- yttrium copper oxide YCu3O4 in Pm-3n, no. 223: r2SCAN meta-GGA magnetization M 0.00 μB per atom
- WTa2CsTeSe3S2 in P1, no. 1: r2SCAN meta-GGA magnetization M 0.00 μB per atom
- scandium gallium oxide Sc3GaO6 in R-3, no. 148: HSE06 hybrid DFT magnetization M 0.00 μB per atom
- LiGe3P3 in I4/m, no. 87: r2SCAN+rVV10 magnetization M 0.00 μB per atom
- La2NiCu2 in C2/m: r2SCAN meta-GGA magnetization M 0.00 μB per atom
- RbMg6BF16 in P21/m, no. 11: r2SCAN meta-GGA magnetization M 0.00 μB per atom
- Ga17In18MnAs35Se in Pm, no. 6: r2SCAN+rVV10 magnetization M 0.00 μB per atom
- thallium silver zinc sulfide TlAgZn14S16 in Imm2, no. 44: r2SCANh magnetization M 0.00 μB per atom
- BeAg2SiSeS3 in Pc, no. 7: r2SCAN+rVV10 magnetization M 0.00 μB per atom
- hafnium tantalum nitride Hf2TaN3 in I4/mmm, no. 139: r2SCAN meta-GGA magnetization M 0.00 μB per atom
- K3NaZn12O14 in Pm: r2SCAN+rVV10 magnetization M 0.00 μB per atom
- Hg2P2Se6 in C2/c, no. 15: r2SCAN+rVV10 magnetization M 0.00 μB per atom
- Sn3HfBi4Ba4K4O24 in I-42m, no. 121: r2SCAN meta-GGA magnetization M 0.00 μB per atom
- rock-salt RbI in Fm-3m: HSE06 hybrid DFT magnetization M 0.00 μB per atom
- iron vanadium nitride FeV3N4 in P63/mmc, no. 194: r2SCAN meta-GGA (remark: the magnetic order is undecided) magnetization M 0.33 μB per atom
- cesium rhodium palladium telluride Cs6RhPd23Te12 in Immm, no. 71: r2SCAN meta-GGA (remark: the magnetic order is undecided) magnetization M 0.05 μB per atom
- CuPrGeH in P-3m1, no. 164: r2SCAN meta-GGA (remark: 4f moments left out) magnetization M 0.00 μB per atom
- α-germanium nitride: r2SCAN meta-GGA magnetization M 0.00 μB per atom
- lithium yttrium aluminum silicide LiY4AlSi2 in C2/m, no. 12: r2SCAN meta-GGA magnetization M 0.00 μB per atom
- SnPtSbS4Cl3 in P-1, no. 2: r2SCAN+rVV10 magnetization M 0.00 μB per atom
- Al3Pt6Ge2Si in P21, no. 4: r2SCAN meta-GGA magnetization M 0.00 μB per atom
- Ti-Nb-Ru compound Ti16NbRu15 in Fm-3m, no. 225: r2SCAN meta-GGA magnetization M 0.00 μB per atom
- BaPdPt2 in P63/mmc: r2SCAN meta-GGA magnetization M 0.00 μB per atom
- cesium tellurate (Cs2TeO4) in Pnma, no. 62: PBE0 magnetization M 0.00 μB per atom
- tantalum pentoxide (Ta2O5) in Fm-3m, no. 225: HSEsol magnetization M 0.00 μB per atom
- V4AlSi2As5 in Cmm2: r2SCAN meta-GGA magnetization M 0.00 μB per atom
- MgYSiO4F in C2/c, no. 15: r2SCAN+rVV10 magnetization M 0.00 μB per atom
- Hf-Ti compound Hf2Ti in P63/mmc, no. 194: r2SCAN meta-GGA magnetization M 0.00 μB per atom
- BiSbSe3 in Pnma, no. 62: HSE06+D3 magnetization M 0.00 μB per atom
- Ru-Zn-Al compound Ru5ZnAl6 in Immm, no. 71: r2SCAN meta-GGA magnetization M 0.00 μB per atom
- ruthenium boride Ru3B in P-31m, no. 162: r2SCAN meta-GGA magnetization M 0.00 μB per atom
- ZnCdCa2As2S in R3m, no. 160: r2SCAN+rVV10 magnetization M 0.00 μB per atom